Calculated properties

At the GGA-PBEsol level, HfMoFe in Imma shows an atomic volume of 15 A^3/atom.
At the vdW-DF2 level, SrSc2S3O in Cmc2_1 (biaxially strained by +1.5% in the (001) plane) shows an atomic volume of 21 A^3/atom.
At the PET-OMat-S (machine-learned potential) level, RbNaCuP in P21/m shows an atomic volume of 27 A^3/atom.
According to GGA-PBEsol, CrRuFeAl in F-43m has an atomic volume of 12 A^3/atom.
According to HSE06 hybrid DFT, V2CoIrSi2 in P-4m2 (uniaxial strain ∥ [110]: +1%) has an atomic volume of 14 A^3/atom.
According to SevenNet-0 (machine-learned potential), TiVPt14 in Imm2 has an atomic volume of 16 A^3/atom.
At the r2SCAN meta-GGA level, UAgGa in P63/mmc shows an atomic volume of 20 A^3/atom.
According to MACE-MPA-0 (machine-learned potential), ordered GeS0.5Te0.5 in R3m (biaxially strained by -0.75% in the (0001) plane) (remark: doubtful: it relaxed to a cell whose proportions differ from the given one's by over 8%) has an atomic volume of 25 A^3/atom.
At the MS1 level, Ag2S3 in Fdd2 (remark: doubtful: it relaxed to a cell whose proportions differ from the given one's by over 8%) shows an atomic volume of 25 A^3/atom.
At the PET-OMat-S (machine-learned potential) level, Y2Co5P2 in P4/mmm shows an atomic volume of 14 A^3/atom.
At the r2SCAN meta-GGA level, Ba2Ag2Zn4GaPb in C2 (uniaxial strain ∥ [010]: -1.6%) shows an atomic volume of 24 A^3/atom.
At the GGA-PBEsol level, PtMo2Si2 in C2/m shows an atomic volume of 14 A^3/atom.
According to GGA-PBEsol, ThCr2Ge2 in I4/mmm (at 7.5 gigapascals) has an atomic volume of 17 A^3/atom.
At the MS-B86bl level, Cd2WVN4 in P-6m2 shows an atomic volume of 11 A^3/atom.
At the GGA-PBEsol level, ordered Hf2Te2.5S0.5 in C2/m shows an atomic volume of 25 A^3/atom.
According to GGA-PBEsol, ThCr2Si2-type BaPd2As2 in I4/mmm (at 4.5 GPa) has an atomic volume of 20 A^3/atom.
According to GGA-PBEsol, HfPd2In in P4/mmm has an atomic volume of 18 A^3/atom.
At the r2SCAN+rVV10 level, AlB2N3 in Cm (at 4.5 GPa) shows an atomic volume of 9 A^3/atom.
At the GGA-PBEsol level, Fe5Co2Pd in I-4m2 (remark: doubtful: the cells may differ in a second way, such as a distortion that only some of them made, so their differences needn't come from the stated change) shows an atomic volume of 12 A^3/atom.
At the HSE06 hybrid DFT level, La3In4Ge2 in C2/m shows an atomic volume of 28 A^3/atom.
At the GGA-PBEsol level, Mo5Ag2 in C2/m shows an atomic volume of 16 A^3/atom.
At the rVV10 level, Ti2Se3 in R-3m (uniaxial strain ∥ [11-20]: +2%) shows an atomic volume of 21 A^3/atom.
According to CHGNet 0.3.0 (machine-learned potential), Ir4Pt6Ni2CuAu3 in P1 has an atomic volume of 15 A^3/atom.
At the r2SCAN+D3(BJ) level, SbS2 in C2/m (biaxially strained by +1.5% in the (001) plane) shows an atomic volume of 24 A^3/atom.